With LAK, we obtain for BaMg₂H₆ (P4/mmm, no. 123) a formation energy of -0.41 eV/atom.
With GGA-PBEsol, we obtain for MoB₃ (R3̄m, no. 166) (remark: without LO-TO splitting) a maximum zone-center phonon frequency (no LO-TO splitting) of 970 1/cm.
Calculations on Au₂In₂BiSb (P4̄m2, no. 115) with r²SCAN (remark: without LO-TO splitting) yield a maximum zone-center phonon frequency (no LO-TO splitting) of 131 1/cm.
With PET-MAD-S 1.6 (machine-learned potential), we obtain for Zr₂PdN (P6₃/mmc, no. 194) (remark: without LO-TO splitting) a maximum zone-center phonon frequency (no LO-TO splitting) of 487 1/cm.
Calculations on ZrIr₂Zn (P4/mmm, no. 123) (+1.5% biaxial strain parallel to (110), zero out-of-plane strain) with PET-OMat-S (machine-learned potential) yield a frequency of the lowest Γ-point optical mode (negative values denote imaginary frequencies) of 108.0 1/cm.
With r²SCAN, we obtain for cubic Cs2NaAlF6 (Fm-3m) (+2% biaxial strain in the (001) plane, other dimensions held) (remark: without LO-TO splitting) a maximum zone-center phonon frequency (no LO-TO splitting) of 522 1/cm.
Calculations on RbPCl3F (P1) (on the lattice of RbAsCl3F) with GGA-PBEsol yield a frequency of the lowest Γ-point optical mode (negative values denote imaginary frequencies) of 38.84 1/cm.
With PET-OMAD-S (machine-learned potential), we obtain for ordered YSi₀.₇₅Ge₁.₂₅ (C2, no. 5) a formation energy of -0.60 eV/atom.